First-principles data

SevenNet-0 (machine-learned potential) gives HfZr2Ti2N5 (space group I4/mmm) (+1.2% biaxial strain in the (110) plane) a strain-induced change in total energy of 5.477 meV/atom and an average of the two in-plane principal stresses (tension taken as positive) of 6.281 GPa.

PBEsol+SOC predicts that InAu$_{3}$ (space group Pm$\bar{3}$m, no. 221) (remark: doubtful) has a mean Fermi speed of 11.19 10⁵ m/s.